First-principles data

ZnSnAs2(100) on a cubic C(100) substrate; r²SCAN+rVV10; shortest distance across 1.99 Å
ZrSi2(010)/TlAlF4(001); r²SCAN+rVV10 with HSE06 band edges (remark: this method failed a lab check: a barrier's change between two metals on one substrate); electron barrier 0.701 eV; hole barrier 4.56 eV
P63/mmc Ti2AlN(0001) on P-3m1 CaZn2As2(0001); r²SCAN+rVV10 (remark: this method failed a lab check: work of separation); work of separation 2.58 J/m²
RbBr(100) on a hexagonal CdS(10-10) substrate, fit 2; r²SCAN+rVV10; work of separation 0.284 J/m²; shortest distance across 2.79 Å; interface dipole -1.27 eV
K2Pt(111)/BeO(0001)A stack; r²SCAN+rVV10 with HSE06 band edges; valence offset (film less substrate) 2.73 eV; conduction offset (film less substrate) -5.04 eV
B4C(010) on an YTaO4(010) substrate; r²SCAN+rVV10; work of separation 1.69 J/m²; shortest distance across 1.42 Å; interface dipole -0.0513 eV
PtGe2(010) on a monoclinic ZrO2(11-1) substrate; r²SCAN+rVV10 (remark: this method failed a lab check: work of separation); work of separation 0.863 J/m²
Ti3SiC2–Si(110) interface; r²SCAN with HSE06 band edges (remark: this method failed a lab check: a barrier's change between two nitrides or other such compounds on Si or Ge); electron barrier 0.442 eV; hole barrier 0.677 eV
Fm-3m Pd(110) on P31c Si3N4(10-10); r²SCAN+rVV10; shortest distance across 2.04 Å; interface dipole -1.55 eV
PtSTe on PtSeTe; r²SCAN+rVV10 with HSE06 band edges (remark: this method failed a lab check: barrier for holes); hole barrier from the lower sheet into the upper 0.149 eV
CdTe(100) on a PbTe(100) substrate; r²SCAN+rVV10; work of separation 0.561 J/m²; shortest distance across 3.14 Å; interface dipole 0.477 eV
PtCoO2(0001) on a NiSi(111) substrate; r²SCAN+rVV10; work of separation 5.70 J/m²; shortest distance across 2.23 Å; contact potential 0.388 eV
junction between Hg0.1875Mg0.8125S and In0.4375Al0.5625P grown on Ge(110); HSE06 + SOC; hole barrier from the first layer into the second -1.19 eV; calculated first layer's gap 3.20 eV; calculated second layer's gap 2.20 eV
Sr2ScO3 (Immm); r²SCAN; volume 15 Å³/atom
NiBr2(0001) on a BaGeF6(11-20) substrate; r²SCAN+rVV10; work of separation 0.193 J/m²; shortest distance across 3.00 Å; interface dipole -0.0359 eV
junction between InAs0.9375Sb0.0625 and In0.8125Al0.1875As grown on AlSb(001); HSE06 + SOC; electron barrier from the first layer into the second 0.226 eV; hole barrier from the first layer into the second 0.0804 eV; calculated first layer's gap 0.137 eV; calculated second layer's gap 0.443 eV
SrGeSe2 (Pnma); r²SCAN+rVV10; density 4.70 g/cm³; energy above competing phases 121 meV/atom; cohesive energy 4.07 eV/atom
Pnma CaTiO3(010) on Fm-3m CaO(100); r²SCAN+rVV10 with HSE06 band edges; valence offset (film less substrate) -0.144 eV; conduction offset (film less substrate) -1.53 eV
barite-type BaSeO4, (2 1 1) slab; r²SCAN (remark: perhaps lowered by a distortion); surface energy 0.5 J/m2
K-ended cubic perovskite-type KMgF3(001) covered by Ir(111); r²SCAN+rVV10 with HSE06 band edges; electron barrier 6.12 eV
Ca3V2O8(100)/AlNbO4(20-1) stack; r²SCAN+rVV10 with HSE06 band edges; valence offset (film less substrate) 0.116 eV; conduction offset (film less substrate) 0.00254 eV
Ca2ZnN2(001)/CaMg2N2(0001) stack; r²SCAN+rVV10 with HSE06 band edges; valence offset (film less substrate) 0.0728 eV; conduction offset (film less substrate) -1.63 eV
MgAl2Se4/MoSSe heterobilayer; HSE06 with r²SCAN's spin-orbit shift; calculated lower sheet's gap 1.94 eV; calculated upper sheet's gap 2.10 eV
RbLaS2(10-14) on a CuPN2(101) substrate; r²SCAN+rVV10; work of separation 1.67 J/m²; shortest distance across 2.17 Å; interface dipole -0.853 eV
TiN(100)/HgF2(100); r²SCAN+rVV10 with HSE06 band edges (remark: this method failed a lab check: a barrier's change between two metals on one substrate); electron barrier 0.245 eV; hole barrier 2.24 eV
PbO(100) on a CaMg2N2(0001) substrate; r²SCAN+rVV10; work of separation 0.376 J/m²; shortest distance across 3.12 Å; interface dipole -0.196 eV
Pt(111) on a GdNbO4(110) substrate; r²SCAN+rVV10; shortest distance across 2.07 Å; interface dipole 1.95 eV
polar orthorhombic ZrO2(100)/SrSe(100) stack; r²SCAN+rVV10 with HSE06 band edges; valence offset (film less substrate) -2.66 eV; conduction offset (film less substrate) -0.0952 eV
CuAl2(110) on a BiS2(10-1) substrate; r²SCAN+rVV10; shortest distance across 2.24 Å
Si3Ge(110) [diamond structure (100)] on a Si(110) substrate, fit 3; r²SCAN+rVV10; work of separation 2.28 J/m²; shortest distance across 2.39 Å; interface dipole -0.505 eV
MoSe2(0001)/SrCO3(100) stack, fit 2; r²SCAN+rVV10 with HSE06 band edges; valence offset (film less substrate) 1.92 eV; conduction offset (film less substrate) -3.08 eV
Fm-3m Pt(111) on R-3m RbNdO2(0001); r²SCAN+rVV10 with HSE06 band edges (remark: this method failed a lab check: a barrier's change between two metals on one substrate; 4f levels left out); electron barrier 4.07 eV; hole barrier 0.717 eV